Calculations on Pt3Zn2Ga (Cmmm) with r2SCAN yield a Pt 5d PDOS at E_F (states/eV/Pt atom) of 0.15, a Zn 3d PDOS at E_F (states/eV/Zn atom) of 0.007, a Ga 4s PDOS at E_F (states/eV/Ga atom) of 0.045 and a Ga 4p PDOS at E_F (states/eV/Ga atom) of 0.23.
Calculations on Na4NpS5 (I4/m) with HSE06 yield a theoretical direct gap E_g^dir of 1.56 eV.
With r²SCAN+rVV10 shifted to the HSE06 gap, we obtain for Ca3HgBr8 (R-3m) a direct absorption onset at α = 1 μm⁻¹ of 3.27 eV, a theoretical blueshift of the absorption onset from the bandgap of 0.44 eV, a direct absorption onset at α = 10 μm⁻¹ of 4.14 eV, a direct-transition absorption coefficient α(589 nm) of 0.00 per μm and a theoretical maximum power conversion efficiency of a 0.5 μm thick solar cell from direct absorption of 2.7 %.
With r²SCAN+rVV10, we obtain for Tl2TcCl6 (P-3m1) a shortest Tc–Cl distance of 2.36 Å and a shortest Tl–Cl distance of 3.30 Å.
With r²SCAN+U, we obtain for magnesium manganite (MgMn2O4) (Cm) a theoretical energy gap of 0.79 eV.
Calculations on SrSi(AsO4)2 (C2/m) with r2SCAN yield a second-order elastic constant C11 of 133 GPa, a second-order elastic constant C12 of 69.9 GPa, a second-order elastic constant C13 of 29.7 GPa, a second-order elastic constant C22 of 276 GPa, a second-order elastic constant C23 of 42.9 GPa and a second-order elastic constant C33 of 124 GPa.
With r2SCAN, we obtain for SrTi2As2O (P4/mmm) a volume per atom of 19.1 Å3/atom.
With r2SCAN, we obtain for La2CdB10O19 (C2) a 5d orbital population per La atom (occupied states) of 1.1, a lanthanum 5d band centre (filled states only, valence band top at zero) of -2.72 eV, a 4f orbital population per La atom (occupied states) of 0.2, a lanthanum 4f band centre (filled states only, valence band top at zero) of -1.75 eV, a 4d orbital population per Cd atom (occupied states) of 10 and a cadmium 4d band centre (filled states only, valence band top at zero) of -5.79 eV.
Calculations on Sc2Zr4Ga3N3 (C2/c) with r2SCAN yield a volume per atom of 16.0 Å3/atom.
With r2SCAN, we obtain for CrNi3As4 (P2/m) a 3d orbital population per Cr atom (occupied states) of 5.0, an occupied Cr 3d band centre relative to E_F of -2.32 eV, a 3d orbital population per Ni atom (occupied states) of 8.8, an occupied Ni 3d band centre relative to E_F of -2.47 eV, a 4s orbital population per As atom (occupied states) of 1.7 and an occupied As 4s band centre relative to E_F of -11.71 eV.
With r²SCAN+U, we obtain for Eu2BiFeO7 (Imma) a total DOS at the Fermi energy calculated with SOC of 0.35 per eV per atom.
With r2SCAN, we obtain for LaNi5Ge3 (Cmcm) a principal component of the electric field gradient at the lanthanum site of 2.42 ×10²¹ V/m², a η_Q(La) of 0.12, an absolute value of eQV_zz/h at the lanthanum nucleus of 12.0 MHz and a highest La NQR frequency of 2.58 MHz.